## cubic TiCaO$_{3}$, relaxed from Pm-3m
rigid-ion Morse (force field) results
relative total energy (Cmcm phase taken as zero): 24.48 meV per atom

## zinc-blende SnTe
r2SCAN meta-GGA results
remark: doubtful: it includes the strain energy of another functional's geometry
relative total energy (Cmcm phase taken as zero): 282.3 meV per atom

## AgNbO3 (Pm-3m)
r2SCAN meta-GGA results
remark: doubtful: it includes the strain energy of another functional's geometry
relative total energy (Cmcm phase taken as zero): 28.07 meV per atom

## CuNaO$_{2}$ (P4/mmm)
WC results
remark: doubtful: it includes the strain energy of another functional's geometry
relative total energy (Cmcm phase taken as zero): 228.2 meV per atom

## alpha-cristobalite SiO$_{2}$
AM05 results
relative total energy (Cmcm phase taken as zero): -29.69 meV per atom

## hexagonal-diamond Ge (P6$_{3}$/mmc)
r2SCAN meta-GGA results
remark: doubtful: it includes the strain energy of another functional's geometry
relative total energy (Cmcm phase taken as zero): -87.07 meV per atom

## Ag$_{2}$S (Cmcm), Cmc21 symmetry before relaxation
MACE-MPA-0+D3(BJ) (machine-learned potential) results
relative total energy (Cmcm phase taken as zero): 0.00 meV per atom

## InI (Fm-3m)
GGA-PBEsol results
relative total energy (Cmcm phase taken as zero): 45.37 meV per atom